DFT results

- SrRuFeO6 [P-31m]: revTPSS (remark: not the ground state) near-Fermi-level density of states (DOS, window half-width ≈ 0.4 eV) 0.415 states/eV per atom, spin polarization near the Fermi level -23.32 %, largest local spin magnetic moment μ_spin 2.224 μ_B
- Ta2MoWSi2C6 [Cm]: DFT (r2SCAN) near-Fermi-level density of states (DOS, window half-width ≈ 0.4 eV) 0.386 states/eV per atom
- AuCu3-type UAl3: DFT (r2SCAN) near-Fermi-level density of states (DOS, window half-width ≈ 0.4 eV) 0.592 states/eV per atom, G_H 73.54 GPa, isotropic Young's modulus in the Voigt–Reuss–Hill (VRH) scheme 173.6 GPa, largest local spin magnetic moment μ_spin 2.300 μ_B, Poisson's ratio (Voigt–Reuss–Hill average) 0.180, polycrystalline P-wave velocity 5.283 km s⁻¹
- CoNi6Cu5 [Immm]: DFT (r2SCAN) near-Fermi-level density of states (DOS, window half-width ≈ 0.4 eV) 0.926 states/eV per atom, spin polarization near the Fermi level -61.49 %, largest local spin magnetic moment μ_spin 2.162 μ_B
- Zr2Ni12Si7 [P-3], biaxially strained by -3.6% in the (11-20) plane: DFT (r2SCAN) near-Fermi-level density of states (DOS, window half-width ≈ 0.4 eV) 0.466 states/eV per atom, strain-induced change in total energy 31.07 meV atom⁻¹, average in-plane normal stress (+ tensile, − compressive) -11.76 GPa
- NbCo6Cu5 [Cmmm]: hybrid DFT (HSE06) (remark: doubtful: it relaxed to a cell whose proportions differ from the given one's by over 8%) near-Fermi-level density of states (DOS, window half-width ≈ 0.4 eV) 0.356 states/eV per atom, spin polarization near the Fermi level -20.20 %, largest local spin magnetic moment μ_spin 1.977 μ_B
- VGe2 [Pnma]: DFT (PBEsol) near-Fermi-level density of states (DOS, window half-width ≈ 0.4 eV) 0.714 states/eV per atom
- WCr10 [C2/m], +1% biaxial strain in the (010) plane, other dimensions held: DFT (r2SCAN) near-Fermi-level density of states (DOS, window half-width ≈ 0.4 eV) 0.673 states/eV per atom, strain-induced change in total energy 5.003 meV atom⁻¹, average in-plane normal stress (+ tensile, − compressive) 6.562 GPa
- Sc4CuO7 [C2/m]: r2SCAN+rVV10 near-Fermi-level density of states (DOS, window half-width ≈ 0.4 eV) 0.067 states/eV per atom
- LaCe2Fe3Ge9 [Fmm2], biaxially strained by +1% in the (001) plane: hybrid DFT (HSE06) near-Fermi-level density of states (DOS, window half-width ≈ 0.4 eV) 0.449 states/eV per atom
- Hf2Te [C2/m], biaxially strained by +1% in the (001) plane: hybrid DFT (HSE06) near-Fermi-level density of states (DOS, window half-width ≈ 0.4 eV) 0.477 states/eV per atom, strain-induced change in total energy 2.525 meV atom⁻¹, average in-plane normal stress (+ tensile, − compressive) 1.635 GPa
- Zr2Ti2W3N7 [R3m]: hybrid DFT (HSE06) near-Fermi-level density of states (DOS, window half-width ≈ 0.4 eV) 0.377 states/eV per atom
- ordered NbTe0.25S1.75 [P3m1], +3.38% [11-20]/[0001] shear strain: r2SCAN+D3(BJ) near-Fermi-level density of states (DOS, window half-width ≈ 0.4 eV) 0.520 states/eV per atom, strain-induced change in total energy 1.068 meV atom⁻¹, shear stress τ 0.493 GPa
- CrPt2Ag [P4/mmm]: hybrid DFT (HSE06) near-Fermi-level density of states (DOS, window half-width ≈ 0.4 eV) 0.349 states/eV per atom, largest local spin magnetic moment μ_spin 3.324 μ_B
- La2CuO4 [Cmce], -1% biaxial strain in the (001) plane: WC near-Fermi-level density of states (DOS, window half-width ≈ 0.4 eV) 0.171 states/eV per atom
- Nb2MoAl7Co [Cm]: AM05 near-Fermi-level density of states (DOS, window half-width ≈ 0.4 eV) 0.465 states/eV per atom
- Sb6SeS5 [P1], P = 1 GPa: DFT (LDA) near-Fermi-level density of states (DOS, window half-width ≈ 0.4 eV) 0.154 states/eV per atom
- C4N5Te3 [P-1]: DFT (LDA) near-Fermi-level density of states (DOS, window half-width ≈ 0.4 eV) 0.198 states/eV per atom
- ordered Fe2Ga0.5Al2.5 [P4/mmm], FM spin arrangement: DFT (PBEsol) near-Fermi-level density of states (DOS, window half-width ≈ 0.4 eV) 0.822 states/eV per atom, spin polarization near the Fermi level -35.45 %, G_H 83.93 GPa, isotropic Young's modulus in the Voigt–Reuss–Hill (VRH) scheme 211.9 GPa, C11 255.3 GPa, C12 114.7 GPa
- Be8ZrTa3 [Fmmm]: DFT (r2SCAN) near-Fermi-level density of states (DOS, window half-width ≈ 0.4 eV) 0.342 states/eV per atom, G_H 139.9 GPa, isotropic Young's modulus in the Voigt–Reuss–Hill (VRH) scheme 326.4 GPa, Poisson's ratio (Voigt–Reuss–Hill average) 0.166, polycrystalline P-wave velocity 6.512 km s⁻¹, polycrystalline shear wave velocity 4.121 km s⁻¹
- NiGa4 [P3_121]: BEEF-vdW near-Fermi-level density of states (DOS, window half-width ≈ 0.4 eV) 0.365 states/eV per atom
- BaOsFeO6 [P-31m]: DFT (r2SCAN) near-Fermi-level density of states (DOS, window half-width ≈ 0.4 eV) 0.421 states/eV per atom, spin polarization near the Fermi level -22.54 %, largest local spin magnetic moment μ_spin 2.434 μ_B, relative energy E_rel (reference: P312 ordering) 71.12 meV atom⁻¹
- Nb3VAu2 [P-1]: DFT (PBEsol) near-Fermi-level density of states (DOS, window half-width ≈ 0.4 eV) 0.710 states/eV per atom, max. Γ phonon freq. (computed cell) 261.1 cm^-1, relative energy E_rel (reference: Amm2 ordering) 1.538 meV atom⁻¹
- Co5Pt2Pd [R3m], treated as non-magnetic: DFT (r2SCAN) near-Fermi-level density of states (DOS, window half-width ≈ 0.4 eV) 2.073 states/eV per atom
- Si7C5Ge2 [R3m], at 4 GPa: hybrid DFT (HSE06) near-Fermi-level density of states (DOS, window half-width ≈ 0.4 eV) 0.145 states/eV per atom
- Zr4SSe6Te [P3m1]: rVV10 near-Fermi-level density of states (DOS, window half-width ≈ 0.4 eV) 0.235 states/eV per atom, G_H 21.50 GPa, isotropic Young's modulus in the Voigt–Reuss–Hill (VRH) scheme 53.49 GPa, C11 100.5 GPa, C12 23.07 GPa, C13 12.40 GPa
- LaIrSi [P2_13]: AM05 near-Fermi-level density of states (DOS, window half-width ≈ 0.4 eV) 0.408 states/eV per atom
- Pt5Zn3 [Pbam]: rev-vdW-DF2 near-Fermi-level density of states (DOS, window half-width ≈ 0.4 eV) 0.542 states/eV per atom
- CaMn2P2 [I4/mmm], no spin: DFT (LDA) near-Fermi-level density of states (DOS, window half-width ≈ 0.4 eV) 0.997 states/eV per atom
- V3MnGa2C2 [P3m1]: DFT (r2SCAN) near-Fermi-level density of states (DOS, window half-width ≈ 0.4 eV) 0.454 states/eV per atom, spin polarization near the Fermi level -19.41 %, largest local spin magnetic moment μ_spin 2.872 μ_B
- IrO2 [Pa-3], P = 10 GPa: optB86b-vdW near-Fermi-level density of states (DOS, window half-width ≈ 0.4 eV) 0.613 states/eV per atom
- CaMnRuGe2 [I-4m2], spins parallel: DFT (r2SCAN) near-Fermi-level density of states (DOS, window half-width ≈ 0.4 eV) 0.430 states/eV per atom, spin polarization near the Fermi level -13.76 %, largest local spin magnetic moment μ_spin 3.218 μ_B